First-principles data

r2SCAN ΔSCF on r2SCAN+rVV10 geometries gives a C atom (in C3H7O; bonded to 3 H and C; one of 2 alike) of reacted acetone (turned into C3H7O (with H from the slab, on Si)) on Si0.5Ge0.5(100)-(2×1), with one H on each dimer atom (coverage 0.82 per nm²) (remark: one random arrangement of the alloy; other products may be lower) an E<sub>B</sub>(C 1s) (adsorbate-free surface E<sub>vac</sub> = 0, calibrated to one experimental line) of 289.37 eV.

r2SCAN+rVV10 gives XeF<sub>2</sub> on a chlorinated rutile TiO<sub>2</sub>(110) slab with 2.6 terminal and 2.6 bridging Cl per square nanometre (coverage 0.87 × 10¹⁴ cm⁻², molecular state) (remark: at best metastable, as a reacted form is lower in r2SCAN+rVV10) a surface distortion energy of 0.21 eV, a molecular deformation energy on adsorption of 0.12 eV, an adsorbate-surface interaction energy E<sub>int</sub> at the adsorbed geometry of -1.42 eV, an E<sub>ads</sub>,nl (nonlocal dispersion part of the adsorption energy) of -0.30 eV, a ΔE<sub>ZPE</sub> on adsorption of 0.02 eV and an ω<sub>max</sub> of the adsorbate (harmonic) of 572 cm⁻¹.